Calculated properties

r²SCAN, against HSE06's band edges run on MgBeTe2 (Pna2_1, #33), Cu atom occupying a Be lattice site finished: Cu's acceptor level above the valence-band top = 1.00 eV, defect's deepest level, from the nearer band edge = 1.00 eV
r2SCAN meta-GGA run on In3Si23 (Pm-3n, #223) finished: volume = 20.3 Å³ per atom
r2SCAN meta-GGA run on ZrZnAlGe (I-4m2, #119) finished: volume = 17.2 Å³ per atom
r2SCAN meta-GGA run on (001) Mn8Ir9Au5Al4 surface (P4/mmm, #123) finished: adsorption energy of whole H2O in r2SCAN = -0.23 eV